Computed values

r²SCAN gives CaLa3Ag2 (space group Pmc21) a plasma frequency of 1.86 eV, a rms Fermi velocity of 1.97 ×10⁵ m/s, a resistivity times mean free path of 30.4 ×10⁻¹⁶ Ω m², a lowest plasma frequency of 1.55 eV, a highest plasma frequency of 2.21 eV and a resistivity times mean free path along best axis of 22.7 ×10⁻¹⁶ Ω m².

r²SCAN predicts that intermetallic CuGa4 (space group Cmmm) has a plasma frequency of 8.18 eV, a rms Fermi velocity of 11.3 ×10⁵ m/s, a resistivity times mean free path of 8.61 ×10⁻¹⁶ Ω m², a lowest plasma frequency of 7.87 eV, a highest plasma frequency of 8.43 eV and a resistivity times mean free path along best axis of 8.16 ×10⁻¹⁶ Ω m².

r²SCAN gives ErNiGe (space group Pnma) a plasma frequency of 3.68 eV, a rms Fermi velocity of 4.17 ×10⁵ m/s, a resistivity times mean free path of 16.0 ×10⁻¹⁶ Ω m², a lowest plasma frequency of 3.25 eV, a highest plasma frequency of 4.40 eV and a resistivity times mean free path along best axis of 10.8 ×10⁻¹⁶ Ω m².

r²SCAN predicts that Ca3LaAl8 (space group R3m) has a plasma frequency of 4.17 eV, a rms Fermi velocity of 5.96 ×10⁵ m/s, a resistivity times mean free path of 17.4 ×10⁻¹⁶ Ω m², a lowest plasma frequency of 3.83 eV, a highest plasma frequency of 4.33 eV and a resistivity times mean free path along best axis of 16.2 ×10⁻¹⁶ Ω m².